First-principles data

formula; space group; system; theory; remark; result
quartz (SiO2); P3_221; Ge-vacancy pair (Ge_Si–V_O), net spin moment: 1 μB for charge +1, 0 μB for charge 0, metastable defect configuration for charge 0; HSE06; one charge is never the lowest (negative U); "transition level above valence band (+1/0) 3.45 eV; transition level below conduction band (+1/0) 4.37 eV"
tetragonal PbTiO3; P4mm; interstitial Pd; r²SCAN with HSE06 band edges; "a lower state may be missing; less sure for a partly filled d or f shell; a charge may not be stable; the host's gap is unsure"; "transition level above valence band (+2/+1) 1.99 eV; transition level below conduction band (+2/+1) 1.06 eV; transition level above valence band (+1/0) 2.02 eV; transition level below conduction band (+1/0) 1.03 eV"
wurtzite BeO; P6_3mc; F-Li pair (F_O–Li_Be), energetically preferred configuration in each charge state; DD-r²SCAN; not checked against measurements; "transition level above valence band (+1/0) 1.32 eV; pressure coefficient of the transition level's height above the valence band (+1/0) -10 meV/GPa; pressure coefficient of the transition level's depth below the conduction band (+1/0) 61 meV/GPa"
C; Fd-3m; Ge on C's site next to interstitial H, net spin 0 μB at charge +1 and 1 μB at charge 0; r2SCAN; "it has rearranged away from the named sites; the pair isn't bound at some charges; this method missed its lab check"; "transition level above valence band (+1/0) 0.90 eV; transition level below conduction band (+1/0) 3.46 eV"
α-Sb2Te3; -; Sb-site Ta; HSE06; "an unsure finite-size correction; spin-orbit coupling matters here, and is left out; a less sure level; less sure for a partly filled d or f shell; a charge may not be stable; this method missed its lab check"; transition level above valence band (+2/+1) 0.28 eV
ordered inverse spinel Zn2SnO4; P4_122; Sn-site Re; G0W0@r²SCAN + r²SCAN relaxation energies; "spin-orbit coupling matters here, and is left out; less sure for a partly filled d or f shell; the host's gap may be too narrow; not converged with the cell's size; not checked against measurements"; transition level above valence band (+3/+2) 1.20 eV
chlorine adatom on a single layer of SnO in vacuum, with no substrate; -; -; r²SCAN+rVV10+SOC; "an unsure charge correction; such values missed their lab check"; "transition level above valence band (-1/-2) 4.04 eV; transition level below conduction band (-1/-2) -0.63 eV; transition level relative to the vacuum level (-1/-2) -1.82 eV"
ZnTe; F-43m; vacancy of Te next to a vacancy of Zn, in its lowest form at each charge; r2SCAN; not checked against measurements; "transition level above valence band (0/-2) 1.27 eV; pressure coefficient of the transition level's height above the valence band (0/-2) -111 meV/GPa; pressure coefficient of the transition level's depth below the conduction band (0/-2) 212 meV/GPa"
Aurivillius-phase SrBi2Ta2O9; Cmc21; Ir on Ta's site; r²SCAN with HSE06 band edges; "spin-orbit coupling matters here, and is left out; less sure for a partly filled d or f shell; a charge may not be stable; the host's gap is unsure"; "transition level above valence band (+2/+1) 0.82 eV; transition level below conduction band (+2/+1) 2.94 eV"
3R-MoS2; -; S-site Br, at the 3a Wyckoff position with 3 Mo nearest neighbours, average distance 2.40 Å; DD-RSH-CAM; "a charge may not be stable; this method missed its lab check"; "transition level above valence band (0/-1) 1.22 eV; transition level below conduction band (0/-1) 0.10 eV"
rutile SnO2; -; F-Ga pair (F_O–Ga_Sn), energetically preferred configuration in each charge state; HSE06; not checked against measurements; "transition level above valence band (+1/0) 0.38 eV; pressure coefficient of the transition level's height above the valence band (+1/0) -8 meV/GPa; pressure coefficient of the transition level's depth below the conduction band (+1/0) 63 meV/GPa"
C_S substitution with a neighbouring V_S on the far side of free-standing 1L 2H-WS2; -; -; dielectric-dependent range-separated hybrid r²SCAN; "a charge is only barely stable; such values missed their lab check"; "transition level above valence band (+1/0) 0.13 eV; transition level below conduction band (+1/0) 2.80 eV; transition level relative to the vacuum level (+1/0) -6.30 eV"
hexagonal La2O3; P-3m1; La-site Co, total magnetic moment 6 μB for q = +2 and 5 μB for q = +1; r2SCAN; "the same atoms are lower as another defect; the spin is unsure; one charge would lose its carrier to a band; the host itself traps this carrier about as well; this method missed its lab check"; "transition level above valence band (+2/+1) -0.04 eV; transition level below conduction band (+2/+1) 4.26 eV"
ferroelectric LiTaO3; -; Ta-site Au; r²SCAN with HSE06 band edges; "spin-orbit coupling matters here, and is left out; less sure for a partly filled d or f shell; a charge may not be stable; the host's gap is unsure"; "transition level above valence band (-2/-3) 3.54 eV; transition level below conduction band (-2/-3) 1.90 eV; transition level above valence band (-3/-4) 3.61 eV; transition level below conduction band (-3/-4) 1.83 eV"
tetragonal HfO2; -; interstitial Co; HSE06; "a lower state may be missing; less sure for a partly filled d or f shell; the host's gap may be too narrow; this method missed its lab check"; "transition level above valence band (-2/-3) 5.71 eV; transition level below conduction band (-2/-3) 0.62 eV"
GaN; -; Fe-O pair (Fe_Ga–O_N), energetically preferred configuration in each charge state; DD-r²SCAN; not checked against measurements; "transition level above valence band (+1/0) 2.27 eV; pressure coefficient of the transition level's height above the valence band (+1/0) 7 meV/GPa; pressure coefficient of the transition level's depth below the conduction band (+1/0) 30 meV/GPa"
BN; F-43m; interstitial Au; G0W0@r²SCAN + r²SCAN relaxation energies; "a lower state may be missing; not converged with the cell's size; spin-orbit coupling matters here, and is left out; less sure for a partly filled d or f shell; the host's gap may be too narrow; the guest may have taken a host atom's site; not checked against measurements"; transition level above valence band (+1/-1) 3.35 eV
Si2CN4; Aea2; interstitial Fe; r²SCAN with HSE06 band edges; "a lower state may be missing; less sure for a partly filled d or f shell; the carriers may be the host's own; a charge may not be stable; the host's gap may be too narrow"; "transition level above valence band (-1/-2) 4.46 eV; transition level below conduction band (-1/-2) 1.31 eV"
rutile TiO2; P42/mnm; Y on Ti's site; HSE06; "the host's gap is unsure; not checked against measurements"; "transition level above valence band (+1/-1) 0.65 eV; transition level below conduction band (+1/-1) 2.77 eV"
tetragonal perovskite BaTiO3; -; Ti-site Ir; r²SCAN with HSE06 band edges; "the perfect host is probably unstable at 0 K; spin-orbit coupling matters here, and is left out; less sure for a partly filled d or f shell; the host's gap is unsure"; "transition level above valence band (+3/+2) 0.64 eV; transition level below conduction band (+3/+2) 2.66 eV"
tetragonal SrTiO3; -; Ti-site vacancy, total magnetic moment 1 μB for q = -3 and 0 μB for q = -4; HSE06; "one charge is never the lowest (negative U); depends on the cell's size; the host itself traps this carrier about as well; may include a distortion of the host itself"; "transition level above valence band (-3/-4) 0.56 eV; transition level below conduction band (-3/-4) 2.80 eV"
beta-Ga2O3; C2/m; Be on Ga's site, on the Ga site with 4 O neighbours at a mean 1.84 Å, net spin 1 μB at charge 0 and 0 μB at charge -1; r2SCAN; this method missed its lab check; "transition level above valence band (0/-1) 0.40 eV; transition level below conduction band (0/-1) 2.62 eV"
trigonal YOF; -; O-site N; r²SCAN with HSE06 band edges; "the host's gap may be too narrow; this method missed its lab check"; "transition level above valence band (0/-1) 2.50 eV; transition level below conduction band (0/-1) 4.13 eV"
alpha-quartz GeO2; P3_121; F-F pair (F_O–F_O), energetically preferred configuration in each charge state; r2SCAN; "the pair may not be bound; its two charges lie on unlike sites or axes; one charge would lose its carrier to a band; not checked against measurements"; "transition level above valence band (0/-2) 4.38 eV; pressure coefficient of the transition level's height above the valence band (0/-2) -13 meV/GPa; pressure coefficient of the transition level's depth below the conduction band (0/-2) 55 meV/GPa"